Q: What does TPSS give for TiWCo₆ [P4/mmm]?
A: The density of states within about 0.2 eV of the Fermi level is 0.819 states/eV per atom.